Calculated properties

At the DFT-HSE06 level, the (0 0 1) surface plane of lithium yttrium tetrafluoride (LiYF4) (I41/a) (5.3 Å thick layer) shows a computed energy band gap of 8.88 eV. In the lab, bulk LiYF4 (I41/a) shows an optical gap of 10.5 eV (host band transition energy).
At the DFT-HSE06 level, the (11-20) surface of GaAlAs2 (P-3m1) (9.4 Å film) shows a computed energy band gap of 0.00 eV.
According to HISS, HfTi3Ni2Si4 (Amm2) has a computed energy band gap of 0.00 eV.
According to mBEEF, HgCs2F6(1 1 0) surface (Fm-3m) (12.8 Å thick layer) has a computed energy band gap of 0.00 eV.
According to DFT-HSE06, the (110) surface of TiNb (P4/mmm) (12.1 Å film) has a computed energy band gap of 0.00 eV.
According to DFT-HSE06, In2Au5Co (Pm) has a computed energy band gap of 0.00 eV.
According to DFT-HSE06, Ni3Pd3Fe2Mn (R32) has a computed energy band gap of 0.00 eV.
According to DFT-HSE06, the (100) surface of CaPd4Bi2 (P42/mnm) (12.0 Å film) has a computed energy band gap of 0.00 eV.
According to DFT (LDA), the (110) surface of ZrRhCuIn (F-43m) (11.3 Å film) has a computed energy band gap of 0.00 eV.
At the DFT-HSE06 level, Ca5MgS6 (C2/m) shows a computed energy band gap of 3.56 eV.
At the DFT-HSE06 level, CoZrSi(0 0 1) surface (Pnma) (7.0 Å thick layer) shows a computed energy band gap of 0.00 eV.
According to DFT-r2SCAN, a (100)-oriented film of Cu2AgMg (~10 Å slab cut parallel to the {110} planes of the tetragonal parent structure) has a computed energy band gap of 0.00 eV.
According to MS0, a (100)-oriented film of Ag8Ge (approximately 9 Å thick) has a computed energy band gap of 0.00 eV.
At the DFT-HSE06 level, Al2InY (P4/mmm) shows a computed energy band gap of 0.00 eV.
According to HSE06+D3, a sheet of Sn2PtS6 (C2/m) (2 layers) has a computed energy band gap of 2.43 eV.
According to r2SCAN+SOC, GaHf6P2 (P-62m) has a computed energy band gap of 0.00 eV.